## Ag₃Nb₅ (Cmm2, no. 35)
hybrid DFT (HSE06) results
remark: doubtful: it includes the strain energy of another functional's geometry
formation energy: 0.12 eV per atom